{"compound": "CH3I/Cu(111), clean surface", "system": "molecularly adsorbed at 1.14 per nm²", "method": "rev-vdW-DF2", "shortest I-Cu bond length between adsorbate and surface [angstrom]": 2.81}